DFT results

Ag2S3 (R-3m); r²SCAN+D3(BJ); formation energy per atom: 0.1 eV/atom
Ag2SnSbS4 (P2/m); GGA-PBEsol; formation energy per atom: -0.3 eV/atom
Co4AgNi (P-6m2); MACE-MPA-0 (machine-learned potential); volume per atom: 12 Å³ per atom
HfWS2Se2 (P-3m1); r²SCAN+rVV10; incompressibility: 41 GPa